Computed values

With PBEsol on r2SCAN geometries, we obtain for the recoil ejection of TiH from the surface of bare TiN(100) + 5.6 H/nm² (outward kick normal to the surface on all of TiH including shared ligands, 4 Ti-N and 3 H-Ti bonds to the surface, Ti 2.37 Å below the highest atom, A = 0.71 nm², T = 0 K) (remark: not checked against measurements) a frozen-fragment dissociation energy for loss of neutral TiH of 10.25 eV.
With r2SCAN-D4//ωB97X-D3(BJ), we obtain for the gas-phase ligand exchange Rh(C2H4)2(acac) + AlCl3 → Rh(C2H4)2Cl + Al(acac)Cl2 (acac: acetylacetonate) (remark: not checked against measurements) a reaction enthalpy ΔHr (298 K) of -78.6 kJ/mol.
With r²SCAN, we obtain for an In atom (neighbours O at 2.13, 2.14, 2.18, 2.23 and 2.24 Å; H at 1.95 Å; nearest metal Zn at 3.29 Å; 1.95 Å from the defect) at an O vacancy holding one H (charge -1; as H on metal; the missing O was bonded to 4 In; nearest metals In at 2.0 Å, In at 2.2 Å, In at 2.3 Å, In at 2.6 Å and Zn at 3.5 Å) in non-crystalline In-Zn oxide of metal composition In:Zn = 2:1 (remark: not checked against measurements; a learned potential made the glass; it may ionize in a larger cell; metals trap two of the electrons, and in HSE06 such forms are almost never as stable as charge +1; without the cell's charged background, about 0.2 eV higher per unit of positive charge; with the core hole its sign may differ) a ΔEB(In 1s, initial state) with respect to the pristine-film In average of -0.09 eV and a defect-induced initial-state shift in the In 1s binding energy of the same atom of -0.08 eV.
With LAK on r2SCAN geometries, we obtain for an O atom (bonded to 3 In and 1 Zn at 2.02 to 2.31 Å) in In-Ga-Zn oxide (amorphous, 2:1:1 metal atomic ratio) (quenched, defect-free, sample ID 8) (remark: such values missed their lab check; a learned potential made the glass) a ¹⁷O quadrupolar coupling constant C_Q of 2.22 MHz.
Calculations on C on O's site next to S on O's site in alpha-quartz SiO2 in P3221 (charge +1, spin 1/2, about C1 symmetry, nucleus: Si with 3 O at 1.58 to 1.60 Å and 1 S at 2.27 Å, 3.61 Å from the atom with the most spin) with DD-PBE0 on HSE06 geometries (remark: the isotropic part lacks core polarization) yield a ²⁹Si Fermi contact term of -68.1 MHz and an anisotropic HF interaction constant b for ²⁹Si (defined by A∥ = a + 2b) of -5.63 MHz.
Calculations on Nb replacing Si (Nb_Si) in 4H-silicon carbide in P6₃mc, #186 (4H polytype, charge -1, spin 1, on the quasi-cubic site of Si, about C3v symmetry, nucleus: C with 3 Si at 1.83 to 1.84 Å and 1 Nb at 2.08 Å, 2.08 Å from the atom with the most spin, mean of 3 alike) with HSE06 yield a carbon-13 contact hyperfine coupling of -7.71 MHz, a dipolar ¹³C hyperfine coupling constant T (A∥ = a_iso + 2T) of 1.16 MHz, a net unpaired spin inside the atomic Voronoi polyhedron of 0.053 electrons, a s-orbital spin population in the atom's PAW sphere of -0.002 electrons and a PAW-sphere p spin population of the atom of -0.006 electrons.
With CCSD(T)//ωB97X-D3(BJ), we obtain for SiH(CH₃)₃ + CH₃ → SiH(CH₂)(CH₃)₂ + CH₄ (abstraction, gas phase) a reaction enthalpy ΔHr (298 K) of -14.0 kJ/mol.
With r2SCAN+rVV10, we obtain for wurtzite-type CaO supercell (16 f.u.) with 2 Be substituting for Ca (one quasirandom arrangement, vanishing stress tensor, sp. gr. P1̄) (remark: not checked against measurements; the wurtzite cell's phonons weren't tested) an avg. bond distance for Ca of 2.311 Å, a Ca-site ECoN of 4.9, an avg. bond distance for Be of 1.582 Å and a Be-site ECoN of 2.9.
Calculations on V_O–N complex near the a-Al₂O₃/a-InGa₃Zn₂O₈ interface (5.2 Å deep in a-Al₂O₃, measured from interface 1) with HISS (remark: one site in one model; includes a wider rearrangement of the stack; the same calculation in HSE06 missed its lab check) yield a thermodynamic transition level ε(+3/+1) relative to the valence band maximum of amorphous InGa₃Zn₂O₈ of 2.42 eV and a thermodynamic transition level ε(+2/0) relative to the valence band maximum of amorphous InGa₃Zn₂O₈ of 2.31 eV.
Calculations on a Zn atom (bonded to 4 O; 3.85 Å from the defect) at an O vacancy (charge 0; the missing O was bonded to 3 In and 1 Zn; nearest metals In at 1.9 Å, In at 2.2 Å, Zn at 2.5 Å, In at 2.6 Å and Ga at 3.2 Å) in In-Ga-Zn oxide (amorphous, 4:1:1 metal atomic ratio) with LAK on r2SCAN geometries (remark: such values missed their lab check; a learned potential made the glass) yield a zinc-67 quadrupolar coupling C_Q of -30.9 MHz.
With r2SCAN on r2SCAN+rVV10 geometries, we obtain for a Br atom (bonded to Ti, and to 2 Ru of the surface; Br-Ti 2.61 Å, Br-surface Ru 2.60 to 2.75 Å) of intact adsorbed TiBr4 on Ru(0001) surface with a 1/4 ML p(2×2) oxygen adlayer in hcp hollow sites (adsorbed at an areal density of 0.99/nm²) (remark: partly dissociated, with a bond stretched by over 18%; at best metastable, as a reacted form is lower; a bond of the surface opens) a net Bader charge of the bromine atom in the ground state of -0.44 e, a Bader charge of Br with the core hole (hole charge included) of 0.01 e and an extra electrons in the adsorbate's Bader volumes with the core hole relative to the ground state (overestimate of charge transfer) of 0.67.
With r²SCAN, we obtain for cation-deficient wurtzite Zn₀.₆₇Mg₀.₃₃O with 4.17% of cation sites vacant to compensate Ga on 8.33% of cation sites (no applied stress, one quasirandom Zn₂₆Mg₁₆Ga₄O₄₈ supercell, single-domain homogeneous reversal by way of the h-BN-type structure) a Ps along c (ΔP/2) of 74.8 μC/cm².